* clean (100)-oriented TiN surface, reaction SiH3(nBu) → C4H11Si* + H* (by C-H scission, with the H going to the surface's N; SiH3(nBu) = butylsilane), A = 1.16 nm², P = 10 Pa: transition-state theory on optB88-vdW//r2SCAN+rVV10 (remark: r2SCAN+rVV10 missed its lab check on sticking probabilities; with estimated vibrations) decadic logarithm of the rate coefficient in s⁻¹ for reaction out of the adsorbed state at 250 °C 1.1
* amorphous SiO2 with 4.1 OH per nm², reaction O-H* + Ru(cymene)(chd) → O-Ru(chd)(cymene·H)* (Ru(cymene)(chd) = (1,3-cyclohexadiene)(p-cymene)ruthenium) at a full inhibitor layer of (dimethylamino)trimethylsilane (bound by SiMe3(NMe2) + H* → SiC3H9* + C2H7N; 2.8 per nm²), 1.45 nm² cell, gas at 10 Pa: transition-state theory on optB88-vdW//r2SCAN+rVV10 (remark: not checked against measurements; from a constrained structure, not a true saddle; includes a rearrangement of the surface; one patch of a glass that a learned potential made; the slab has a lower form; with estimated vibrations) decadic logarithm of the rate coefficient in s⁻¹ for reaction out of the adsorbed state at 250 °C -29.1
* bare Mo(110), reaction [C6H17N2Si]* + Mo(cht)(CO)3 → [C6H17N2Si]Mo(cht)(CO)2* + CO (Mo(cht)(CO)3 = tricarbonyl(cycloheptatriene)molybdenum) at a full inhibitor layer of bis(dimethylamino)dimethylsilane (bound by SiMe2(NMe2)2 → SiC6H17N2* + ½ H2; 2.0 per nm²), 1.54 nm² cell, gas at 10 Pa: transition-state theory on optB88-vdW//r2SCAN+rVV10 (remark: not checked against measurements; an unconfirmed saddle; with estimated vibrations) decadic logarithm of the rate coefficient in s⁻¹ for reaction out of the adsorbed state at 250 °C -5.9
* bare W(110) slab, reaction [C4H10O3P]H* + Ru(EtCp)2 → [C4H10O3P]Ru(EtCp)* + EtCpH (Ru(EtCp)2 = bis(ethylcyclopentadienyl)ruthenium) at a full inhibitor layer of butylphosphonic acid (bound by BuPO3H2 → PC4H10O3* + ½ H2; 5.4 per nm²), less one molecule per cell,, A = 1.48 nm², P = 10 Pa: transition-state theory on optB88-vdW//r2SCAN+rVV10 (remark: not checked against measurements; from a constrained structure, not a true saddle; the reference layer relaxed to a lower form; with estimated vibrations) decadic logarithm of the rate coefficient in s⁻¹ for reaction out of the adsorbed state at 250 °C -39.5
* amorphous Si3N4 surface with NH2 and NH densities of 4.3 and 4.3 nm⁻², respectively, bearing Mo(cht)(CO)2* formed from Mo(cht)(CO)3 by CO elimination, reaction Mo(cht)(CO)2* + H2 → MoH(cht)(CO)2* + H* (with that H on an atom that held the fragment), A = 1.16 nm², P = 10 Pa: transition-state theory on ωB97M-V//r2SCAN+rVV10 (remark: not checked against measurements; a lower path may exist; its edge-sharing tetrahedra may be unusually reactive; one patch of a glass that a learned potential made; the adsorbed and transition states count from slightly different forms of the surface; the reference surface relaxed to a lower form; the slab has a lower form; with estimated vibrations) decadic logarithm of the rate coefficient in s⁻¹ for reaction out of the adsorbed state at 250 °C 1.8
* Cu native-oxide surrogate, Cu2O(100) with 5.6 bridging OH per square nanometer, reaction O-H* + HfCl4 → O-HfCl3* + HCl at a full inhibitor layer of aniline (bound by aniline + OH* → C6H6N* + H2O; 4.2 per nm²), A = 1.43 nm², P = 10 Pa: transition-state theory on HSE06-D3(BJ)//r2SCAN+rVV10 (remark: not checked against measurements; with estimated vibrations) decadic logarithm of the rate coefficient in s⁻¹ for reaction out of the adsorbed state at 250 °C -4.5
* amorphous TiO2 film surface with an areal OH density of 4.1/nm², reaction [C6H6N]* + MoO2Cl2 → Cl* + [C6H6N]MoO2Cl at a full inhibitor layer of aniline (bound by aniline + OH* → C6H6N* + H2O; 2.7 per nm²), A = 1.46 nm², P = 10 Pa: transition-state theory on optB88-vdW//r2SCAN+rVV10 (remark: not checked against measurements; an unconfirmed saddle; one patch of a glass that a learned potential made; with estimated vibrations) decadic logarithm of the rate coefficient in s⁻¹ for reaction out of the adsorbed state at 400 °C 6.4
* amorphous Ta2O5 with 4.7 OH per nm², reaction O-H* + Ru(PhEt)(Et-chd) → O-Ru(Et-chd)(PhEt·H)* (Ru(PhEt)(Et-chd) = (1-ethyl-1,4-cyclohexadiene)(ethylbenzene)ruthenium), 1.27 nm² cell, gas at 10 Pa: transition-state theory on HSE06-D3(BJ)//r2SCAN+rVV10 (remark: r2SCAN+rVV10 missed its lab check on sticking probabilities; a lower path may exist; one patch of a glass that a learned potential made; the slab has a lower form; with estimated vibrations) decadic logarithm of the rate coefficient in s⁻¹ for reaction out of the adsorbed state at 250 °C 1.1